{"compound": "amorphous indium gallium oxide with an atomic In:Ga ratio of 3:1", "system": "O atom (bonded to 1 In and 2 Ga at 1.80 to 2.09 Å), quenched structure 7, no defects", "method": "HSE06 on r²SCAN geometries", "remark": "such values missed their lab check; a learned potential made the glass", "quadrupole coupling C_Q of ¹⁷O [MHz]": 4.03}
{"compound": "a-In-Ga-Zn-O (In:Ga:Zn = 3:1:2) containing an O_i defect", "system": "site-averaged", "method": "DD-PBE0 + transition-state theory with r²SCAN prefactors", "remark": "a learned potential made the glass; not checked against measurements; it may sooner change its charge at most sites; a lower hop is often missed", "log10 of the lowest-barrier hop's rate per second (charge 0, the O-O bond passes to another pair of O, at 100 °C)": -5.9, "log10 of the lowest-barrier hop's rate per second (charge 0, the O-O bond passes to another pair of O, at 250 °C)": -0.5, "log10 of the lowest-barrier hop's rate per second (charge 0, the O-O bond passes to another pair of O, at 400 °C)": 2.6}
{"compound": "amorphous gallium zinc oxide with an atomic Ga:Zn ratio of 1:1", "system": "Ga atom (neighbours O at 1.84, 1.86 and 1.96 Å; H at 1.55 Å; nearest metal Ga at 3.12 Å; 1.55 Å from the defect) at an O vacancy holding one H (charge 0; as H on metal; the missing O was bonded to 2 Ga and 1 Zn; nearest metals Ga at 1.8 Å, Ga at 1.8 Å, Ga at 3.5 Å, Zn at 3.6 Å and Zn at 3.6 Å)", "method": "HSE06 on r²SCAN geometries", "remark": "a learned potential made the glass; this form is never the stable one in HSE06", "net s spin on the atom (in its PAW sphere) [electrons]": 0.008, "net p spin on the atom (in its PAW sphere) [electrons]": 0.016, "net d spin on the atom (in its PAW sphere) [electrons]": 0.010}
{"compound": "adsorbate-free AlN(10-10)", "system": "ordered monolayer of the thiol C6H6S (R-SH → RS* + H*, R = phenyl, H* on a surface anion), surface density 4.32 molecules per nm², 2 in each cell", "method": "rev-vdW-DF2", "remark": "this kind of calculation missed its lab check; such changes were mostly too negative", "change in work function on coating (the step in the vacuum level, with no band bending) [eV]": -0.28}
{"compound": "surface reaction cyclo[CH(SiH3)CHCHCHCH]* → (Cp)* + SiH3* over Ni/Si-terminated NiSi(010), axis setting b < a < c", "method": "harmonic transition-state theory on RPBE//rev-vdW-DF2", "remark": "a pose with a barely broken bond is lower", "log10 of the backward rate constant in s⁻¹ (300 °C, per site at unit coverages)": 0.7}
{"compound": "wurtzite GaN", "space_group": "P6_3mc, no. 186", "system": "As(N)–Fe(Ga), most favourable atomic arrangement for each defect charge", "method": "r2SCAN meta-GGA", "remark": "not checked against measurements", "relaxation volume (charge 0) [Å³]": 17.2, "slope of the formation energy with tensile biaxial strain in the (001) plane (charge 0) [meV/%]": -345, "slope of the formation energy with tensile strain under uniaxial stress along [100] (charge 0) [meV/%]": -116}
{"compound": "O_i at the SiO2/Al0.25Ga0.75N interface for both polarities of Al0.25Ga0.75N", "system": "2.4 Å into the Al0.25Ga0.75N from interface 2, the N face, (000-1), of Al0.25Ga0.75N against SiO2, bonded to 2 Al + 2 Ga at charge +2, bonded to 2 Al + 1 Ga at charge -2", "method": "TASK", "remark": "one site in one model; a metastable level in HSE06; includes a wider rearrangement of the stack; not converged with the cell's size; an unsure charge correction; the same calculation in HSE06 missed its lab check", "transition level above valence band of Al0.25Ga0.75N (-1/-2) [eV]": 1.21}
{"compound": "amorphous InGaZnO_x (In/Ga/Zn molar ratio 3/2/1)", "system": "O atom (bonded to 1 In and 2 Ga; 1.93 Å from the defect) at interstitial H (charge +1; as a hydroxyl; nearest metals Ga at 2.4 Å, In at 2.6 Å, Ga at 2.7 Å, Ga at 2.7 Å and In at 3.2 Å)", "method": "HSE06 on r²SCAN geometries", "remark": "such values missed their lab check; a learned potential made the glass", "quadrupole coupling C_Q of ¹⁷O [MHz]": 5.70}
{"compound": "diffusion of the interstitial F along the coincidence interface of Si-terminated CoSi2(111) with β-Si3N4(0001)", "system": "commensurate 4:1 interface supercell, rotated 0°, Si3N4 strained -1.2%/-1.2%", "method": "DFT (PBEsol)", "remark": "the same calculation in r2SCAN missed its lab check; an idealized interface; some host atoms leave their sites in the lowest form; depends on the coverage, as the cell is narrow", "migration barrier in the easiest direction minus the bulk's [eV]": -0.19, "migration barrier in the easiest direction minus the bulk's, plus the segregation energy [eV]": -1.88}
{"compound": "gallium at the coincidence-lattice interface of copper (111) with the oxygen-terminated (0001) face of α-quartz SiO2", "system": "solute coverage 1 atom per 0.66 nm², 4:1 coincidence cell, 0° rotation, SiO2 strained 2.8% and 2.8%", "method": "r2SCAN meta-GGA", "remark": "this method missed its lab check; an idealized interface, with no sites tried inside the SiO2; the conductor would break within itself first; the bare oxygen-rich face may have a lower form", "Rice-Wang change in the work of separation per solute atom (negative if embrittling) (solute on the Cu fracture surface) [eV]": -0.02, "change in the work of separation per area (solute on the Cu fracture surface) [J/m²]": 0.00}
{"compound": "undercoordinated Si atom with one dangling bond and one bond each to Ge, O and Si in the vicinity of the interface of SiO2 with strained Si0.5Ge0.5(001) lattice-matched to Si", "system": "0.7 Å into the Si0.5Ge0.5 from interface 2, total charge 0, reaction: Si-H + H′2 → Si-H′ + HH′", "method": "HISS", "remark": "one path at one site in one model; the reactants have a lower arrangement; the same calculation in HSE06 missed its lab check", "forward barrier [eV]": 1.77}
{"compound": "O at the fcc Au Σ5 (210)[001] symmetric tilt GB", "system": "Γ = 1/0.76 atoms/nm²", "method": "DFT (PBEsol)", "remark": "only its sign in r2SCAN was checked against measurements", "Rice-Wang change in the work of separation per solute atom (negative if embrittling) (solute at its most stable site on either fracture surface) [eV]": -1.02}
{"compound": "the reaction Ni(Me-amd)2* → Ni(Me-amd)* + Me-amd* on Al/Ni-terminated NiAl(110) precovered with 2.4 Me-amd per nm²", "system": "1.64 nm² cell, Me-amd: N,N'-dimethylacetamidinate", "method": "RPBE//rev-vdW-DF2", "remark": "the barrier may be far too high, as the path may not begin at the reactant's lowest pose; the saddle has no imaginary mode on a rigid slab; any barrier to entering the layer is left out", "energy of the transition state relative to the gas-phase reactant [eV]": 3.50}
{"compound": "Si diffusion along the coincident-site Ru(0001)/TiN(111) heterointerface (N-terminated TiN)", "system": "commensurate 16:13 interface supercell, rotated 13.9°, TiN strained 0.3%/0.3%", "method": "DFT (PBEsol)", "remark": "the same calculation in r2SCAN missed its lab check; an idealized interface", "segregation energy from its most stable site in bulk Ru (negative if bound) [eV]": -0.62}
{"compound": "dimer-reconstructed Si(100)-(2×1) surface with each dimer atom capped by one Br", "system": "etch step (*Si)2(*SiBr)SiBr + F(g) → (*Si)2SiBrF + *SiBr• (F• breaking the Si-Si dimer bond), simulation cell with a 1.18 nm² cross-section parallel to the surface", "method": "r²SCAN+rVV10", "remark": "this method missed its lab check on barriers; a barrierless path may exist; a lower path may exist; its electronic state is in doubt; other bonds change too; semilocal DFT tends to lower or remove radicals' barriers; the etchant has already bound at the start; the path was followed in a higher electronic state; the saddle covers only part of the step; the saddle may be that of another motion", "reverse barrier [eV]": 0.56}
{"compound": "the reaction RhF6* → RhF5* + F* on Rh(111) precovered with 11.9 Al per nm²", "system": "1.01 nm² cell", "method": "harmonic transition-state theory on RPBE//rev-vdW-DF2", "remark": "it may split as it lands; the search may have missed a lower arrangement of the layer; may be too fast, as any rise to the separated fragments isn't counted; further bonds break past the saddle", "log10 of the forward rate constant in s⁻¹ (200 °C)": 11.8, "log10 of the forward rate constant in s⁻¹ (300 °C)": 11.9, "log10 of the forward rate constant in s⁻¹ (400 °C)": 12.0}